G0W0@HSE06 with spin-orbit coupling run on Pb4OSe3 [Pm-3m], start: HSE06 finished: G₀W₀ margin of the topological class = 0.48 eV, signed inversion gap at the G0W0 level (negative when bands are inverted) = -1.10 eV, lasting inversion energy E_inv at the G_0W_0 level = -0.48 eV
G0W0@HSE06 with spin-orbit coupling run on Sn3InSb [C2/m, #12], start: HSE06 finished: G₀W₀ margin of the topological class = 0.65 eV, signed inversion gap at the G0W0 level (negative when bands are inverted) = -0.65 eV, lasting inversion energy E_inv at the G_0W_0 level = -0.65 eV
G0W0@HSE06 with spin-orbit coupling run on HgLiAs [Pnma, #62], start: HSE06 finished: G₀W₀ margin of the topological class = 0.53 eV, signed inversion gap at the G0W0 level (negative when bands are inverted) = -0.53 eV, lasting inversion energy E_inv at the G_0W_0 level = -0.53 eV
G0W0@HSE06 with spin-orbit coupling run on Bi2Ge2Te2Se3 [P-3m1, #164], start: HSE06 finished: G₀W₀ margin of the topological class = 0.10 eV, signed inversion gap at the G0W0 level (negative when bands are inverted) = 0.10 eV